Simulation summary

| formula | case | theory | remark | result |
|---|---|---|---|---|
| SiO2 glass | one CO2 molecule, static geometry at the minimum-energy site of one simulation cell, centre 3.04 Å from the closest atom of the guest-free glass, closest contact O···O = 3.04 Å | r2SCAN+rVV10 | a learned potential made the glass | Bader charge of the molecule -0.02 e; longest bond length in the molecule 1.170 Å; largest displacement of an atom of the glass 0.19 Å; strain energy of the glass 0.01 eV |
| amorphous C96H54 (a-C:H, [H] = 36 at.%) | one NH3 molecule, at the saddle point for passage through one cell's bottleneck, whose centre lies 1.77 Å from the closest atom of the undistorted glass network, closest approach 1.65 Å between H and H | r2SCAN+rVV10 | the glass is a bond-switching model; for the intact gas, which may also react with the glass | Bader charge of the molecule 0.00 e; longest bond length in the molecule 1.016 Å; largest displacement of an atom of the glass 0.42 Å; strain energy of the glass 0.35 eV |
| amorphous organosilicate dielectric (SiCOH) averaging 0.67 methyl groups per silicon atom (simulated as Si27C18O45H54) | one H2O molecule, static, min.-energy site, 1 cell, d(center–nearest atom) = 2.75 Å in pristine glass, min. contact d(H···O) = 2.10 Å | r2SCAN+rVV10 | the glass is a bond-switching model | Bader charge of the molecule -0.01 e; longest bond length in the molecule 0.972 Å; largest displacement of an atom of the glass 0.21 Å; strain energy of the glass 0.03 eV |
| amorphous SiO2 with one OH group per six Si atoms (Si36O75H6 model) | one HCl molecule, static, min.-energy site, 1 cell, d(center–nearest atom) = 3.33 Å in pristine glass, min. contact d(H···O) = 2.00 Å | r2SCAN+rVV10 | the glass is a bond-switching model | Bader charge of the molecule 0.00 e; bond length in the molecule 1.300 Å; largest displacement of an atom of the glass 1.17 Å; strain energy of the glass 0.10 eV |